Computed values

1. bismuth oxytelluride (Bi2O2Te) [#139], indium replacing bismuth (In_Bi), In doping level: 25%: r²SCAN lattice constant a 3.926 Å, lattice constant c 12.84 Å, mean distance from the doped site to its 4 nearest neighbours 2.272 Å, change in volume per atom -2.762 %
2. C15 HfCo2, platinum replacing cobalt (Pt_Co), 1-in-16 replacement: r²SCAN lattice constant a 6.923 Å, mean distance from the doped site to its 6 nearest neighbours 2.531 Å
3. Yb2Ni12As7 [#174], cobalt replacing nickel (Co_Ni) (9-fold site), Co doping level: 8.33%: r²SCAN lattice constant a 9.313 Å, lattice constant c 3.758 Å, mean distance from the doped site to its 9 nearest neighbours 2.530 Å, change in volume per atom -0.345 %
4. CuAu-ordered copper indium sulfide [#115], zinc replacing indium (Zn_In), Zn doping level: 10%: r²SCAN lattice constant a 3.910 Å, lattice constant c 5.476 Å, mean distance from the doped site to its 4 nearest neighbours 2.348 Å, change in volume per atom -1.346 %
5. tantalum pentoxide (Ta2O5) [#65], erbium replacing tantalum (Er_Ta), 1-in-12 replacement: GGA-PBEsol lattice constant a 3.866 Å, lattice constant b 13.09 Å, lattice constant c 3.887 Å, mean distance from the doped site to its 6 nearest neighbours 2.128 Å, change in volume per atom 2.002 %
6. SrAu2Ga [#194]: r²SCAN lattice constant a 4.506 Å, lattice constant c 10.72 Å, density 9.716 g/cm³, mean distance to the nearest neighbour 2.836 Å, shortest distance between two atoms 2.680 Å
7. rhombohedral BaTiO3 [R3m], Cs substituting for Ba, 1 in 7: r²SCAN lattice constant a 5.709 Å, lattice constant c 7.031 Å, mean distance from the doped site to its 12 nearest neighbours 2.936 Å, change in volume per atom 1.573 %
8. La2YAlO6 [#148], lutetium replacing yttrium (Lu_Y), 1-in-4 replacement: r²SCAN lattice constant a 5.740 Å, lattice constant c 13.63 Å, mean distance from the doped site to its 6 nearest neighbours 2.188 Å, change in volume per atom -0.539 %
9. PtPd3Te8 [#164], sulfur replacing tellurium (S_Te) (site 4 of 4), S doping level: 4.17%: r²SCAN lattice constant a 4.038 Å, lattice constant c 21.23 Å, mean distance from the doped site to its 3 nearest neighbours 2.506 Å, change in volume per atom -0.684 %
10. Ba3In2As4 [#12]: r²SCAN lattice constant a 15.08 Å, lattice constant b 4.480 Å, lattice constant c 10.28 Å, density 5.436 g/cm³, mean distance to the nearest neighbour 2.846 Å, β of the conventional cell 124.1 °
11. Li3Au8 [#12]: r²SCAN lattice constant a 9.110 Å, lattice constant b 4.022 Å, lattice constant c 10.22 Å, density 14.65 g/cm³, mean distance to the nearest neighbour 2.822 Å, β of the conventional cell 104.8 °
12. In3B2P2As3 [#8], silicon replacing arsenic (Si_As) (next to 1 B), 1-in-9 replacement: r²SCAN lattice constant a 20.72 Å, lattice constant b 3.739 Å, lattice constant c 5.437 Å, mean distance from the doped site to its nearest neighbour 2.032 Å, change in volume per atom -1.101 %